GaPO₄ [P2/c, monoclinic], carriers: electrons by HSE06 with spin-orbit coupling where it matters, over all directions → me* 0.51 m_e
beta-Ga2O3 [C2/m] by HSE06 with spin-orbit coupling where it matters → me* 0.28 m_e; vs measured: electron mass = 0.284 m_e (β, single crystal, 300 K, isotropic, no detectable anisotropy, n-type, optical Hall effect)
LiMgZnAlS₄ [Pc, monoclinic] by r2SCAN, without spin-orbit coupling, over all directions → me* 0.30 m_e
zinkosite (ZnSO₄) by HSE06 with spin-orbit coupling where it matters, over all directions → me* 0.48 m_e